Computed values

formula & symmetry & functional & computed largest gap near EF [eV] & computed E_LUMO − E_HOMO [eV] \\
\hline
rhombohedral Al8PAs3Sb4 & R3m & vdW-DF2 & 0.566 & 0.566 \\